formula; theory; remark; result
amorphous Al75B15Si10 oxide; DFT-r2SCAN; a learned potential made the glass; static relative permittivity 7.359
Si₀.₈₂Zr₀.₁₈O₀.₄₉₄N₁.₀₀₄ glass; r2SCAN+rVV10; a learned potential made the glass; "⟨Z*⟩ of N -2.52 e; ⟨Z*⟩ of O -2.15 e; ⟨Z*⟩ of Si 3.36 e; ⟨Z*⟩ of Zr 4.62 e"
(ZrO₂)₀.₈₉₅(Y₂O₃)₀.₁₀₅ glass; r2SCAN+rVV10; "a learned potential made the glass; this method failed its lab check; its conductivities tend to be low"; "harmonic (Allen-Feldman) thermal conductivity at 100 K 0.499 W m⁻¹ K⁻¹; harmonic (Allen-Feldman) thermal conductivity at 150 K 0.706 W m⁻¹ K⁻¹; harmonic (Allen-Feldman) thermal conductivity at 200 K 0.850 W m⁻¹ K⁻¹; harmonic (Allen-Feldman) thermal conductivity at 250 K 0.949 W m⁻¹ K⁻¹; harmonic (Allen-Feldman) thermal conductivity at 400 K 1.10 W m⁻¹ K⁻¹; harmonic (Allen-Feldman) thermal conductivity at 500 K 1.15 W m⁻¹ K⁻¹"
Ge₃₈Sb₆Te₂₉Se₂₇ glass (at.%); r2SCAN+rVV10; "a learned potential made the glass; its conductivities tend to be high"; "Cahill-Watson-Pohl minimum thermal conductivity at T = 300 K 0.30 W m⁻¹ K⁻¹; Cahill-Pohl minimum thermal conductivity at high temperature 0.31 W m⁻¹ K⁻¹; P-wave velocity VP 2.53 km/s; shear sound velocity 1.41 km/s"
amorphous Co67Hf20Nb13; DFT-r2SCAN; a learned potential made the glass; volumetric mass density 10.6 g/cm³
(B₂O₃)₀.₃₄₄(Al₂O₃)₀.₂₅₆(SiO₂)₀.₄ glass; r2SCAN+rVV10; "a learned potential made the glass; the cells have voids"; "⟨Z*⟩ of Al 2.73 e; ⟨Z*⟩ of B 2.17 e; ⟨Z*⟩ of O -1.60 e; ⟨Z*⟩ of Si 3.15 e"
(Al₂O₃)₀.₄₀₈(TiO₂)₀.₅₉₂ glass; r2SCAN+rVV10; a learned potential made the glass; "clamped-ion relative permittivity 3.94; static relative permittivity 16.6"
(Bi₂O₃)₀.₃₁₇(Al₂O₃)₀.₂₇(HfO₂)₀.₄₁₃ glass; r2SCAN with HSE06's shift; a learned potential made the glass; "calculated Tauc bandgap Eg 3.546 eV; n at 633 nm 2.166"